Computed values

the aqueous cleavage of the Si-C bond of SiF3-CH=CH2 (a cluster model of a low-k film, as made or after a plasma) by F⁻, 3 further explicit waters, etchant at 1 mol/L, associative path by DLPNO-CCSD(T)/CBS//B3LYP-D4 plus ωB97M-V/SMD solvation (remark: this method missed its lab check) → ΔG‡(25 °C, largest rise from reactants or any earlier minimum) 122.7 kJ mol⁻¹, log10 of the pseudo-first-order Eyring rate constant per bond in s⁻¹ at 25 °C and 1 mol/L etchant -8.7
aqueous-phase scission of the gallium–oxygen bond in GaF2(H2O)-OGa(OH)2(H2O) (a molecular model for Ga2O3) by HCl, 3 more waters included explicitly, 1 mol dm⁻³ etchant with its components already associated, metal first takes up the new ligand by LC-ωPBE-D3(BJ)/SMD//B3LYP-D4 (remark: this method missed its lab check; the metal has fewer neighbors than in many solids, so may react far more easily than its film; the metal may hold too few waters; ωB97M-V's barriers on metals are below measured ones; forms with a further bridge, which can be much lower, were left out) → ΔG‡(25 °C, largest rise from reactants or any earlier minimum) 32.3 kJ mol⁻¹, base-10 logarithm of the per-bond Eyring rate in s⁻¹ at 25 °C and a pre-associated etchant concentration of 1 mol L⁻¹ 7.1
Si–N bond rupture upon HF attack on the silicon nitride model compound SiF3-N(SiH3)2 in aqueous media, 6 additional explicit water molecules, 1 M etchant, associative pathway, not the lowest path found by r2SCAN-D4/SMD//B3LYP-D4 (remark: this method missed its lab check; rough, as a constrained structure stands in for a saddle; ωB97M-V's Si-N barriers are far below those from measured etch rates) → ΔG‡(25 °C, largest rise from reactants or any earlier minimum) 37.0 kJ mol⁻¹
the aqueous cleavage of the Si-O bond of Si(OH)3-OSi(OSiH3)3 (a cluster model of SiO2) by water (helped by H3PO4), 3 further explicit waters, etchant at 1 mol/L, an alternative to the lowest path found, associative path by r2SCAN-D4/SMD//B3LYP-D4 (remark: this method missed its lab check) → ΔG‡(25 °C, largest rise from reactants or any earlier minimum) 61.6 kJ mol⁻¹
aqueous oxidation of the Ge-Si bond of Ge(OH)2-Si on an edge of a ten-atom cage cut from silicon and capped with H, as on a (100) face, with Si elsewhere (a cluster model of SiGe) by peracetic acid, microsolvated by 3 additional H2O, etchant at 1 M, multistep oxidative route, not the lowest identified by PBE0-D3(BJ)/SMD//B3LYP-D4 (remark: this method missed its lab check; ωB97M-V's barriers for Ge and SiGe are far above those from measured etch rates) → ΔG‡(25 °C, largest rise from reactants or any earlier minimum) 83.7 kJ mol⁻¹
the aqueous cleavage of the Si-O bond of SiF2-O in the ring SiF2O(SiH2O) (a cluster model of strained SiO2) by H3PO4, 3 further explicit waters, etchant at 1 mol/L, an alternative to the lowest path found, associative path by ωB97M-V/C-PCM//B3LYP-D4 (remark: this method missed its lab check; rough, as a constrained structure stands in for a saddle) → ΔG‡(25 °C, largest rise from reactants or any earlier minimum) 39.3 kJ mol⁻¹
the aqueous oxidation of the Ge-Si bond of GeH(OH)2-SiH3 (a cluster model of SiGe) by H2SO5, 3 further explicit waters, etchant at 1 mol/L, its parts already together, multistep oxidation by ωB97M-V/C-PCM//B3LYP-D4 (remark: this method missed its lab check; ωB97M-V's barriers for Ge and SiGe are far above those from measured etch rates) → ΔG‡(25 °C, largest rise from reactants or any earlier minimum) 79.0 kJ mol⁻¹, base-10 logarithm of the per-bond Eyring rate in s⁻¹ at 25 °C and a pre-associated etchant concentration of 1 mol L⁻¹ -1.0
the aqueous cleavage of the B-O bond of B(OH)F-OSi(OH)3 (a cluster model of borosilicate glass) by H3PO4 with H3O⁺, 3 further explicit waters, etchant at 1 mol/L, its parts already together, associative path by PBE0-D3(BJ)/SMD//B3LYP-D4 (remark: this method missed its lab check) → ΔG‡(25 °C, largest rise from reactants or any earlier minimum) 52.9 kJ mol⁻¹, base-10 logarithm of the per-bond Eyring rate in s⁻¹ at 25 °C and a pre-associated etchant concentration of 1 mol L⁻¹ 3.5
Si–N bond-breaking reaction between H2F3⁻ and a cluster mimicking silicon nitride (Si(NHSiH3)(OH)2-NHSiH3) under aqueous conditions, 3 additional explicit water molecules, 1 M etchant, associative mechanism by ωB97M-V/SMD//B3LYP-D4 (remark: this method missed its lab check; ωB97M-V's Si-N barriers are far below those from measured etch rates) → ΔG‡(25 °C, largest rise from reactants or any earlier minimum) 50.4 kJ mol⁻¹, log10 of the pseudo-first-order Eyring rate constant per bond in s⁻¹ at 25 °C and 1 mol/L etchant 4.0, log10 of the dilute-limit bimolecular TST rate constant per bond in M⁻¹ s⁻¹ at 25 °C 4.0
aqueous cleavage of the Si-N bond of Si(SiH3)3-NHSiH3 (a cluster model of silicon-rich nitride) by acid hydrolysis with H3O⁺, 3 additional explicit water molecules, 1 M etchant, associative mechanism by LC-ωPBE-D3(BJ)/SMD//B3LYP-D4 (remark: this method missed its lab check; rough, as its top isn't a saddle; ωB97M-V's Si-N barriers are far below those from measured etch rates) → ΔG‡(25 °C, largest rise from reactants or any earlier minimum) 38.4 kJ mol⁻¹, log10 of the pseudo-first-order Eyring rate constant per bond in s⁻¹ at 25 °C and 1 mol/L etchant 6.1
reaction Si(SiH3)F2-SiH3 + OH⁻ (Si-Si cleavage, aqueous, Si cluster model), 4 additional explicit water molecules, 1 M etchant, associative pathway, not the lowest path found by LC-ωPBE-D3(BJ)/SMD//B3LYP-D4 (remark: this method missed its lab check) → ΔG‡(25 °C, largest rise from reactants or any earlier minimum) 56.1 kJ mol⁻¹
the aqueous cleavage of the Si-H bond of SiH(OH)2-H by HF2⁻, 3 further explicit waters, etchant at 1 mol/L, associative path by ωB97M-V/C-PCM//B3LYP-D4 (remark: this method missed its lab check) → ΔG‡(25 °C, largest rise from reactants or any earlier minimum) 52.5 kJ mol⁻¹, log10 of the pseudo-first-order Eyring rate constant per bond in s⁻¹ at 25 °C and 1 mol/L etchant 3.6
Si–N bond-breaking reaction between HF2⁻ and a cluster mimicking silicon nitride (SiF3-N(SiH3)2) under aqueous conditions, 2 additional explicit water molecules, 1 M etchant, associative mechanism by DLPNO-CCSD(T)/CBS//B3LYP-D4 plus ωB97M-V/SMD solvation (remark: this method missed its lab check; ωB97M-V's Si-N barriers are far below those from measured etch rates) → ΔG‡(25 °C, largest rise from reactants or any earlier minimum) 51.3 kJ mol⁻¹, log10 of the pseudo-first-order Eyring rate constant per bond in s⁻¹ at 25 °C and 1 mol/L etchant 3.8
aqueous-phase cleavage by HCl of the Ti-N bond in the nitrogen-rich titanium nitride cluster model Ti(NH2)3-NHTi(NH2)3, microsolvated by 3 additional H2O, c(preassociated etchant) = 1 mol/L, direct path without an adduct by r2SCAN-D4/SMD//B3LYP-D4 (remark: this method missed its lab check; the metal has fewer neighbors than in many solids, so may react far more easily than its film; the metal may hold too few waters; ωB97M-V's barriers on metals are below measured ones; forms with a further bridge, which can be much lower, were left out) → ΔG‡(25 °C, largest rise from reactants or any earlier minimum) 64.7 kJ mol⁻¹, base-10 logarithm of the per-bond Eyring rate in s⁻¹ at 25 °C and a pre-associated etchant concentration of 1 mol L⁻¹ 1.5
In-O bond breaking by HF2⁻(aq) in In2O3 modeled as an InF2(H2O)-OIn(OH)2(H2O) cluster, 3 additional explicit waters, etchant concentration 1 mol L⁻¹, via initial coordination of the entering ligand to the metal, not the lowest route located by ωB97M-V/C-PCM//B3LYP-D4 (remark: this method missed its lab check; the metal has fewer neighbors than in many solids, so may react far more easily than its film; the metal may hold too few waters; ωB97M-V's barriers on metals are below measured ones; forms with a further bridge, which can be much lower, were left out) → ΔG‡(25 °C, largest rise from reactants or any earlier minimum) 54.2 kJ mol⁻¹
the aqueous cleavage of the Ge-Ge bond of Ge(OH)3-GeH3 (a cluster model of germanium) by acid hydrolysis with H3O⁺, 3 further explicit waters, etchant at 1 mol/L, associative path by ωB97M-V/SMD//B3LYP-D4 (remark: this method missed its lab check; probably too high, as the hydronium must stay beside the bond; ωB97M-V's barriers for Ge and SiGe are far above those from measured etch rates) → ΔG‡(25 °C, largest rise from reactants or any earlier minimum) 208.1 kJ mol⁻¹, log10 of the pseudo-first-order Eyring rate constant per bond in s⁻¹ at 25 °C and 1 mol/L etchant -23.7, log10 of the dilute-limit bimolecular TST rate constant per bond in M⁻¹ s⁻¹ at 25 °C -23.7